First-principles data

We ran r²SCAN+rVV10 on a vertical heterostructure of anti-aligned MoS2 (bottom, AbA) and WS2 (top, BaB) monolayers (site letters run upward, anions uppercase, layers constrained to equal in-plane lattice constants, doped between two symmetric gate electrodes, Fermi statistics at 300 K, nuclei fixed) (remark: not checked against measurements) and found that its fraction of the 2DHG in layer 1 from the bottom at sheet density p_s = 3×10¹³ cm⁻² is 0.42, its fraction of the 2DHG in layer 2 from the bottom at sheet density p_s = 3×10¹³ cm⁻² is 0.58, its fraction of the 2DHG in layer 1 from the bottom at sheet density p_s = 1×10¹³ cm⁻² is 0.40, its fraction of the 2DHG in layer 2 from the bottom at sheet density p_s = 1×10¹³ cm⁻² is 0.60, its fraction of the 2DHG in layer 1 from the bottom at sheet density p_s = 0.3×10¹³ cm⁻² is 0.40 and its fraction of the 2DHG in layer 2 from the bottom at sheet density p_s = 0.3×10¹³ cm⁻² is 0.60. We ran rev-vdW-DF2 on 4-layer MoS2 with AbA BcB AbA BcB stacking (anions in capital letters, lowest plane first, gate-doped equally from both sides, carrier distribution at 300 K, atoms not allowed to move) (remark: not checked against measurements) and found that its fraction of the 2DHG in layer 1 from the bottom at sheet density p_s = 3×10¹³ cm⁻² is 0.16, its fraction of the 2DHG in layer 2 from the bottom at sheet density p_s = 3×10¹³ cm⁻² is 0.36, its fraction of the 2DHG in layer 3 from the bottom at sheet density p_s = 3×10¹³ cm⁻² is 0.32, its fraction of the 2DHG in layer 4 from the bottom at sheet density p_s = 3×10¹³ cm⁻² is 0.17, its fraction of the 2DHG in layer 1 from the bottom at sheet density p_s = 1×10¹³ cm⁻² is 0.12 and its fraction of the 2DHG in layer 2 from the bottom at sheet density p_s = 1×10¹³ cm⁻² is 0.41.